Calculated properties

LuPt in Pnma was studied in DFT (r2SCAN), where its Lu 5d projected DOS at the Fermi level (states/eV per Lu atom) equals 0.65, its Lu 4f projected DOS at the Fermi level (states/eV per Lu atom) equals 0.002 and its Pt 5d projected DOS at the Fermi level (states/eV per Pt atom) equals 0.11. tetragonal CuAu3 in I4/mmm, tetragonal was studied in DFT (r2SCAN), where its Cu 3d projected DOS at the Fermi level (states/eV per Cu atom) equals 0.094 and its Au 5d projected DOS at the Fermi level (states/eV per Au atom) equals 0.080. Within r2SCAN+U, orthorhombic Ba4Y2Cu5FeO14 in Cmmm, orthorhombic is found to have a Ba 5d projected DOS at the Fermi level (states/eV per Ba atom) of 0.013, an Y 4d projected DOS at the Fermi level (states/eV per Y atom) of 0.007, a Cu 3d projected DOS at the Fermi level (states/eV per Cu atom) of 0.14, a Fe 3d projected DOS at the Fermi level (states/eV per Fe atom) of 0.089 and an O 2p projected DOS at the Fermi level (states/eV per O atom) of 0.24. orthorhombic La4P3Cl in Cmmm, orthorhombic was studied in r2SCAN+rVV10, where its La 5d projected DOS at the Fermi level (states/eV per La atom) equals 0.56, its La 4f projected DOS at the Fermi level (states/eV per La atom) equals 0.080, its P 3p projected DOS at the Fermi level (states/eV per P atom) equals 0.071 and its Cl 3p projected DOS at the Fermi level (states/eV per Cl atom) equals 0.037. LaCuBi2 in P4/nmm was studied in r2SCAN+rVV10, where its La 5d projected DOS at the Fermi level (states/eV per La atom) equals 0.21, its La 4f projected DOS at the Fermi level (states/eV per La atom) equals 0.11, its Cu 3d projected DOS at the Fermi level (states/eV per Cu atom) equals 0.071, its Bi 6s projected DOS at the Fermi level (states/eV per Bi atom) equals 0.021 and its Bi 6p projected DOS at the Fermi level (states/eV per Bi atom) equals 0.38. orthorhombic Sr2CaPt2 in Immm, orthorhombic was studied in DFT (r2SCAN), where its Sr 4d projected DOS at the Fermi level (states/eV per Sr atom) equals 0.31, its Ca 3d projected DOS at the Fermi level (states/eV per Ca atom) equals 0.21 and its Pt 5d projected DOS at the Fermi level (states/eV per Pt atom) equals 0.18. monoclinic MnZr5N6 in C2/m, monoclinic was studied in DFT (r2SCAN), where its Mn 3d projected DOS at the Fermi level (states/eV per Mn atom) equals 0.13, its Zr 4d projected DOS at the Fermi level (states/eV per Zr atom) equals 0.51 and its N 2p projected DOS at the Fermi level (states/eV per N atom) equals 0.11. Within DFT (r2SCAN), CaW2Si2C in P4/mmm is found to have a Ca 3d projected DOS at the Fermi level (states/eV per Ca atom) of 0.17, a W 5d projected DOS at the Fermi level (states/eV per W atom) of 0.72, a Si 3p projected DOS at the Fermi level (states/eV per Si atom) of 0.26 and a C 2p projected DOS at the Fermi level (states/eV per C atom) of 0.20. tetragonal U2Pd2In in P4/mbm, tetragonal was studied in DFT (r2SCAN), where its U 6d projected DOS at the Fermi level (states/eV per U atom) equals 0.60, its U 5f projected DOS at the Fermi level (states/eV per U atom) equals 1.32, its Pd 4d projected DOS at the Fermi level (states/eV per Pd atom) equals 0.16, its In 5s projected DOS at the Fermi level (states/eV per In atom) equals 0.030 and its In 5p projected DOS at the Fermi level (states/eV per In atom) equals 0.39. Within DFT (r2SCAN), tetragonal Ag4CuF5 in I4/m, tetragonal is found to have an Ag 4d projected DOS at the Fermi level (states/eV per Ag atom) of 0.048, a Cu 3d projected DOS at the Fermi level (states/eV per Cu atom) of 0.79 and a F 2p projected DOS at the Fermi level (states/eV per F atom) of 0.080. tetragonal RuRh3Pt12 in P4/mmm, tetragonal was studied in DFT (r2SCAN), where its Ru 4d projected DOS at the Fermi level (states/eV per Ru atom) equals 1.05, its Rh 4d projected DOS at the Fermi level (states/eV per Rh atom) equals 2.07 and its Pt 5d projected DOS at the Fermi level (states/eV per Pt atom) equals 1.40. Within DFT (r2SCAN), ScHfFeCo in P4mm is found to have a Sc 3d projected DOS at the Fermi level (states/eV per Sc atom) of 0.17, a Hf 5d projected DOS at the Fermi level (states/eV per Hf atom) of 0.14, a Fe 3d projected DOS at the Fermi level (states/eV per Fe atom) of 0.25 and a Co 3d projected DOS at the Fermi level (states/eV per Co atom) of 0.095. Within r2SCAN+rVV10, tetragonal Cs2Gd2Bi2S in I4/mmm, tetragonal is found to have a Gd 5d projected DOS at the Fermi level (states/eV per Gd atom) of 0.13, a Gd 4f projected DOS at the Fermi level (states/eV per Gd atom) of 0.004, a Bi 6s projected DOS at the Fermi level (states/eV per Bi atom) of 0.006, a Bi 6p projected DOS at the Fermi level (states/eV per Bi atom) of 0.59 and a S 3p projected DOS at the Fermi level (states/eV per S atom) of 0.045. Within DFT (r2SCAN), trigonal Ca2Zn6Ga in P-3m1, trigonal is found to have a Ca 3d projected DOS at the Fermi level (states/eV per Ca atom) of 0.44, a Zn 3d projected DOS at the Fermi level (states/eV per Zn atom) of 0.007, a Ga 4s projected DOS at the Fermi level (states/eV per Ga atom) of 0.034 and a Ga 4p projected DOS at the Fermi level (states/eV per Ga atom) of 0.45. Within DFT (r2SCAN), hexagonal CePt2In in P6_3/mmc, hexagonal is found to have a Ce 5d projected DOS at the Fermi level (states/eV per Ce atom) of 0.55, a Ce 4f projected DOS at the Fermi level (states/eV per Ce atom) of 2.61, a Pt 5d projected DOS at the Fermi level (states/eV per Pt atom) of 0.22, an In 5s projected DOS at the Fermi level (states/eV per In atom) of 0.050 and an In 5p projected DOS at the Fermi level (states/eV per In atom) of 0.62. tetragonal Ca2Pd3Ga4Sn in P-4m2, tetragonal was studied in DFT (r2SCAN), where its Ca 3d projected DOS at the Fermi level (states/eV per Ca atom) equals 0.37, its Pd 4d projected DOS at the Fermi level (states/eV per Pd atom) equals 0.24, its Ga 4s projected DOS at the Fermi level (states/eV per Ga atom) equals 0.060, its Ga 4p projected DOS at the Fermi level (states/eV per Ga atom) equals 0.50, its Sn 5s projected DOS at the Fermi level (states/eV per Sn atom) equals 0.031 and its Sn 5p projected DOS at the Fermi level (states/eV per Sn atom) equals 0.25. monoclinic TlAuSnTe2 in P2/c, monoclinic was studied in r2SCAN+rVV10, where its Te 5p projected DOS at the Fermi level (states/eV per Te atom) equals 0.082. Within DFT (r2SCAN), orthorhombic Rh6AuGa5 in Cmmm, orthorhombic is found to have a Rh 4d projected DOS at the Fermi level (states/eV per Rh atom) of 0.31, an Au 5d projected DOS at the Fermi level (states/eV per Au atom) of 0.14, a Ga 4s projected DOS at the Fermi level (states/eV per Ga atom) of 0.011 and a Ga 4p projected DOS at the Fermi level (states/eV per Ga atom) of 0.086. Within DFT (r2SCAN), monoclinic Zr4Mo2Sn3C3 in C2/c, monoclinic is found to have a Zr 4d projected DOS at the Fermi level (states/eV per Zr atom) of 0.72, a Mo 4d projected DOS at the Fermi level (states/eV per Mo atom) of 0.97, a Sn 5s projected DOS at the Fermi level (states/eV per Sn atom) of 0.042, a Sn 5p projected DOS at the Fermi level (states/eV per Sn atom) of 0.25 and a C 2p projected DOS at the Fermi level (states/eV per C atom) of 0.091. tetragonal La2MgGa4Al3 in P-4m2, tetragonal was studied in DFT (r2SCAN), where its La 5d projected DOS at the Fermi level (states/eV per La atom) equals 0.60, its La 4f projected DOS at the Fermi level (states/eV per La atom) equals 0.13, its Ga 4s projected DOS at the Fermi level (states/eV per Ga atom) equals 0.061, its Ga 4p projected DOS at the Fermi level (states/eV per Ga atom) equals 0.21 and its Al 3p projected DOS at the Fermi level (states/eV per Al atom) equals 0.16. monoclinic trivanadium tetrasulfide (V3S4) in C2/m, monoclinic was studied in DFT (r2SCAN), where its V 3d projected DOS at the Fermi level (states/eV per V atom) equals 0.13 and its S 3p projected DOS at the Fermi level (states/eV per S atom) equals 0.024. Within DFT (r2SCAN), cubic KLi4Ag3Cl12 in Im-3, cubic is found to have an Ag 4d projected DOS at the Fermi level (states/eV per Ag atom) of 1.32 and a Cl 3p projected DOS at the Fermi level (states/eV per Cl atom) of 0.88. Within DFT (r2SCAN), tetragonal YSc2Pd9 in P4/mmm, tetragonal is found to have an Y 4d projected DOS at the Fermi level (states/eV per Y atom) of 0.39, a Sc 3d projected DOS at the Fermi level (states/eV per Sc atom) of 0.35 and a Pd 4d projected DOS at the Fermi level (states/eV per Pd atom) of 0.41. orthorhombic AuZn2 in Cmcm, orthorhombic was studied in DFT (r2SCAN), where its Au 5d projected DOS at the Fermi level (states/eV per Au atom) equals 0.049 and its Zn 3d projected DOS at the Fermi level (states/eV per Zn atom) equals 0.005. Within DFT (r2SCAN), hexagonal Ag5Sb in P-62m, hexagonal is found to have an Ag 4d projected DOS at the Fermi level (states/eV per Ag atom) of 0.052, a Sb 5s projected DOS at the Fermi level (states/eV per Sb atom) of 0.068 and a Sb 5p projected DOS at the Fermi level (states/eV per Sb atom) of 0.70. triclinic Pd2Al13 in P-1, triclinic was studied in DFT (r2SCAN), where its Pd 4d projected DOS at the Fermi level (states/eV per Pd atom) equals 0.21 and its Al 3p projected DOS at the Fermi level (states/eV per Al atom) equals 0.23. tetragonal NbNi15Cu4 in P4/mmm, tetragonal was studied in DFT (r2SCAN), where its Nb 4d projected DOS at the Fermi level (states/eV per Nb atom) equals 0.50, its Ni 3d projected DOS at the Fermi level (states/eV per Ni atom) equals 0.76 and its Cu 3d projected DOS at the Fermi level (states/eV per Cu atom) equals 0.24. Within DFT (r2SCAN), YbHg3 in P63/mmc is found to have an Yb 5d projected DOS at the Fermi level (states/eV per Yb atom) of 0.75, an Yb 4f projected DOS at the Fermi level (states/eV per Yb atom) of 0.52 and a Hg 5d projected DOS at the Fermi level (states/eV per Hg atom) of 0.013. Within DFT (r2SCAN), tetragonal MnGa in I4/mmm, tetragonal is found to have a Mn 3d projected DOS at the Fermi level (states/eV per Mn atom) of 0.62, a Ga 4s projected DOS at the Fermi level (states/eV per Ga atom) of 0.060 and a Ga 4p projected DOS at the Fermi level (states/eV per Ga atom) of 0.43. tetragonal Ti4VGa5 in P4/mmm, tetragonal was studied in DFT (r2SCAN), where its Ti 3d projected DOS at the Fermi level (states/eV per Ti atom) equals 0.93, its V 3d projected DOS at the Fermi level (states/eV per V atom) equals 0.68, its Ga 4s projected DOS at the Fermi level (states/eV per Ga atom) equals 0.010 and its Ga 4p projected DOS at the Fermi level (states/eV per Ga atom) equals 0.12. Within r2SCAN+rVV10, triclinic AuCH5SBr3 in P1, triclinic is found to have an Au 5d projected DOS at the Fermi level (states/eV per Au atom) of 0.15, a C 2p projected DOS at the Fermi level (states/eV per C atom) of 0.00, a H 1s projected DOS at the Fermi level (states/eV per H atom) of 0.00, a S 3p projected DOS at the Fermi level (states/eV per S atom) of 0.001 and a Br 4p projected DOS at the Fermi level (states/eV per Br atom) of 0.099. tetragonal ordered SrAu2Sn0.5Si1.5 in P-4m2, tetragonal was studied in DFT (r2SCAN), where its Sr 4d projected DOS at the Fermi level (states/eV per Sr atom) equals 0.30, its Au 5d projected DOS at the Fermi level (states/eV per Au atom) equals 0.11, its Sn 5s projected DOS at the Fermi level (states/eV per Sn atom) equals 0.089, its Sn 5p projected DOS at the Fermi level (states/eV per Sn atom) equals 0.34 and its Si 3p projected DOS at the Fermi level (states/eV per Si atom) equals 0.45.